Calculated properties

Task: estimate the PET-OMAD-S (machine-learned potential) result for TiPt2Al5 (I4/mmm) (-1.2% uniaxial strain along [100]).
Answer: energy relative to the unstrained cell 1.203 meV/atom and uniaxial stress, positive in tension -1.860 GPa

Q: What does PBEsol give for Li₄NCl (R-3m) (+3% biaxial strain parallel to (10-10), zero out-of-plane strain)?
A: The mean distance to the nearest neighbour is 2.086 Å, the shortest distance from Li to its first shell of neighbours is 1.935 Å and the longest distance from Li to its first shell of neighbours is 2.164 Å.

Task: estimate the HSE06 result for LaPdSi₂ (Cmcm) ((001) biaxial strain, ε = +0.75%).
Answer: calculated band gap 0.00 eV

Task: estimate the r2SCAN result for NiPt6In (P4/mmm).
Answer: lattice constant a 3.941 Å, lattice constant c 7.848 Å, density 18.31 g/cm³, mean distance to the nearest neighbour 2.732 Å, shortest distance from In to its first shell of neighbours 2.787 Å and longest distance from In to its first shell of neighbours 2.849 Å

Q: What does TASK give for Al4N3P (Cm)?
A: The calculated smallest direct gap is 1.674 eV.

Task: estimate the r2SCAN result for Fe₆ZnSi (R-3m).
Answer: density of states within about 0.2 eV of the Fermi level 0.881 states/eV per atom, spin polarisation near the Fermi level -59.63 % and largest spin moment on one atom 2.625 μB

Task: estimate the WC result for cubic perovskite BaBiO₃ (at 6 GPa).
Answer: density of states within about 0.2 eV of the Fermi level 0.159 states/eV per atom

Task: estimate the r2SCAN result for MoFeIr2 (P4/mmm) (+2.4% uniaxial strain along [001], other dimensions held).
Answer: density of states within about 0.2 eV of the Fermi level 0.644 states/eV per atom, mean Fermi velocity 4.265 10⁵ m/s, energy relative to the unstrained cell 13.07 meV/atom and uniaxial stress, positive in tension 12.59 GPa

Task: estimate the OFR2 result for HfRhPtZn (I-4m2).
Answer: volume 15.3 Å³ per atom

Q: What does HISS give for Mn₆ZnSn (Pm) (at 4 GPa)?
A: The calculated band gap is 0.00 eV.

Task: estimate the MACE-MPA-0 (machine-learned potential) result for Co₄Pd₄Ni (I4/mmm).
Answer: lowest optical phonon at the zone centre (negative if imaginary) 87.25 cm⁻¹

Q: What does rev-vdW-DF2 give for C₆N₄ (P2₁/c) (+1.6% biaxial strain parallel to (010), zero out-of-plane strain)?
A: The calculated smallest direct gap is 2.097 eV.